{"formula": "Mo10Si5P", "sg": "C2", "case": "neutral missing Si atom (next to 8 Mo and 2 P), periodic cell with 32 atoms", "xc": "WC", "density of states within about 0.4 eV of the Fermi energy [states/eV per atom]": 0.692}
{"formula": "Ti3TaAl2N2", "sg": "P3m1", "xc": "SCAN+rVV10", "density of states within about 0.4 eV of the Fermi energy [states/eV per atom]": 0.402}
{"formula": "Lu5Ir2", "sg": "C2/c", "xc": "r2SCAN meta-GGA", "density of states within about 0.4 eV of the Fermi energy [states/eV per atom]": 0.795}
{"formula": "TiMo3Te8", "sg": "Cm", "case": "substitutional Cl impurity at the Te site (site 1 of 4), 1 out of 16", "xc": "r2SCAN+rVV10", "density of states within about 0.4 eV of the Fermi energy [states/eV per atom]": 0.364}
{"formula": "ScHfAg", "sg": "Pnma", "xc": "r2SCAN+D3(BJ)-ATM", "density of states within about 0.4 eV of the Fermi energy [states/eV per atom]": 0.997}
{"formula": "Ca2Au3Zn4Al", "sg": "P-4m2", "case": "neutral Zn vacancy (site 3 of 3), 30-atom cell", "xc": "r2SCAN meta-GGA", "density of states within about 0.4 eV of the Fermi energy [states/eV per atom]": 0.393}
{"formula": "CaCuO2", "sg": "P4/mmm", "case": "Sc substituting for Cu, 1 in 8", "xc": "DFT (PBEsol)", "density of states within about 0.4 eV of the Fermi energy [states/eV per atom]": 0.153}
{"formula": "Sr2Cu3O5", "sg": "Cmmm", "case": "Lu substituting for Sr, 1 in 8", "xc": "DFT (PBEsol)", "density of states within about 0.4 eV of the Fermi energy [states/eV per atom]": 0.256}
{"formula": "MgCo", "sg": "Fd-3m", "case": "neutral Co vacancy (site 1 of 2), 24-atom cell", "xc": "rev-vdW-DF2", "density of states within about 0.4 eV of the Fermi energy [states/eV per atom]": 1.056, "spin polarisation of the electronic states near the Fermi level [%]": -50.36, "net spin magnetic moment per cell [Bohr magnetons]": 12.86, "maximum site-projected spin moment [Bohr magnetons]": 1.463}
{"formula": "Hf3Zr3FeSe2", "sg": "P31m", "xc": "r2SCAN+rVV10", "density of states within about 0.4 eV of the Fermi energy [states/eV per atom]": 0.625}
{"formula": "Fe5Co3", "sg": "P4/mmm", "case": "neutral missing Co atom (site 1 of 2), periodic cell with 32 atoms", "xc": "DFT (PBEsol)", "density of states within about 0.4 eV of the Fermi energy [states/eV per atom]": 0.674, "spin polarisation of the electronic states near the Fermi level [%]": -26.91, "net spin magnetic moment per cell [Bohr magnetons]": 70.98, "maximum site-projected spin moment [Bohr magnetons]": 2.766}
{"formula": "Ga6PSb5", "sg": "Pm", "case": "neutral missing Sb atom (site 1 of 5), periodic cell with 24 atoms", "xc": "r2SCAN meta-GGA", "density of states within about 0.4 eV of the Fermi energy [states/eV per atom]": 0.272}
{"formula": "La2AsSb", "sg": "P63/mmc", "xc": "r2SCAN+D3(BJ)-ATM", "density of states within about 0.4 eV of the Fermi energy [states/eV per atom]": 0.161}
{"formula": "TiNiCu4Al2", "sg": "Pmmm", "case": "substitutional Ge impurity at the Al site (next to 2 Al, 8 Cu and 2 Ti), biaxial ε∥ = +1% on (010) ≡ {100}_tet, 25% Ge", "xc": "r2SCAN meta-GGA", "density of states within about 0.4 eV of the Fermi energy [states/eV per atom]": 0.537}
{"formula": "RhCu4", "sg": "I4/m", "case": "neutral O interstitial, periodic cell with 30 atoms", "xc": "DFT (PBEsol)", "density of states within about 0.4 eV of the Fermi energy [states/eV per atom]": 0.657}
{"formula": "LaCoIn5", "sg": "P4/mmm", "xc": "HSE06 hybrid DFT", "density of states within about 0.4 eV of the Fermi energy [states/eV per atom]": 0.345}
{"formula": "CrPt2Al", "sg": "P4/mmm", "case": "Ga substituting for Al, 25% Ga", "xc": "DFT (PBEsol)", "density of states within about 0.4 eV of the Fermi energy [states/eV per atom]": 0.598, "spin polarisation of the electronic states near the Fermi level [%]": 41.05, "net spin magnetic moment per cell [Bohr magnetons]": 14.23, "maximum site-projected spin moment [Bohr magnetons]": 3.125}
{"formula": "Rb2LiCdF6", "sg": "Fm-3m", "case": "neutral interstitial F, periodic cell with 40 atoms", "xc": "r2SCAN meta-GGA", "remark": "doubtful: the average over energy may be far from the value at the Fermi level itself, and can even change the other way", "density of states within about 0.4 eV of the Fermi energy [states/eV per atom]": 0.437}
{"formula": "1T-PdSe2", "sg": "P-3m1", "case": "Sn substituting for Pd, 1 in 9", "xc": "r2SCAN meta-GGA", "density of states within about 0.4 eV of the Fermi energy [states/eV per atom]": 0.362}
{"formula": "CaNb6Sn6", "sg": "P6/mmm", "case": "substitutional Cd impurity at the Sn site (site 1 of 3), 1 out of 12", "xc": "r2SCAN+SOC", "density of states within about 0.4 eV of the Fermi energy [states/eV per atom]": 0.578}
{"formula": "SrMg2PtGe", "sg": "I4mm", "xc": "HSE06 hybrid DFT", "density of states within about 0.4 eV of the Fermi energy [states/eV per atom]": 0.338}
{"formula": "VGa2O4", "sg": "Imma", "case": "neutral missing O atom (next to 2 Ga and 2 V), periodic cell with 28 atoms", "xc": "AM05", "density of states within about 0.4 eV of the Fermi energy [states/eV per atom]": 0.288, "net spin magnetic moment per cell [Bohr magnetons]": 0.001, "maximum site-projected spin moment [Bohr magnetons]": 2.219}
{"formula": "Ba2Mg6Si2Ge", "sg": "Amm2", "xc": "r2SCAN meta-GGA", "density of states within about 0.4 eV of the Fermi energy [states/eV per atom]": 0.354, "energy relative to the composition-weighted average of Ba2Mg6Ge3 and Ba2Mg6Si3 in their P-62m forms [meV/atom]": -0.060}
{"formula": "Ni6In2SnSb", "sg": "P-6m2", "case": "substitutional Co impurity at the Ni site (next to 2 In, 6 Ni and 3 Sb), 1 out of 24", "xc": "r2SCAN meta-GGA", "density of states within about 0.4 eV of the Fermi energy [states/eV per atom]": 0.612}